1. CoCrO3 [R-3], temperature: 300: DFT (r2SCAN) four-phonon contribution to the total scattering rate of heat-carrying phonons at 300 K (BTE, r2SCAN) 1.5 %, phonon mean free path at 50% cumulative lattice thermal conductivity at 300 K (BTE, r2SCAN) 121.3 nm
2. Ba4CaCo2N4 [P21/c], temperature: 300: DFT (r2SCAN) four-phonon contribution to the total scattering rate of heat-carrying phonons at 300 K (BTE, r2SCAN) 9.4 %, phonon mean free path at 50% cumulative lattice thermal conductivity at 300 K (BTE, r2SCAN) 40.3 nm
3. CuBeAuSnTe4 [I-4], temperature: 300: r²SCAN+rVV10 four-phonon contribution to the total scattering rate of heat-carrying phonons at 300 K (BTE, r2SCAN) 24.3 %, phonon mean free path at 50% cumulative lattice thermal conductivity at 300 K (BTE, r2SCAN) 58.2 nm
4. TcF4 [I4/mmm], temperature: 300: r²SCAN+rVV10 four-phonon contribution to the total scattering rate of heat-carrying phonons at 300 K (BTE, r2SCAN) 14.0 %, phonon mean free path at 50% cumulative lattice thermal conductivity at 300 K (BTE, r2SCAN) 12.3 nm